ωB97M-V//r2SCAN+rVV10 gives the reaction O-H* + HfCp(NMe2)3 → O-Hf(C5H5)(NMe2)2* + HNMe2 (HfCp(NMe2)3 = (cyclopentadienyl)tris(dimethylamido)hafnium) at a full inhibitor layer of butanoic acid (bound by nPrCOOH + OH* → C4H7O2* + H2O; 3.4 per nm²), less one molecule per cell, on a-SiO2 slab with 4.1 surface OH per nm² (slab cell with a surface area of 1.45 nm²) (remark: not checked against measurements; from a constrained structure, not a true saddle; one patch of a glass that a learned potential made; the slab has a lower form) a transition-state energy (relative to the separated reactants) of -1.49 eV and a shift of the transition-state energy by the inhibitor (inhibited less uninhibited surface, each at its best site) of 0.22 eV.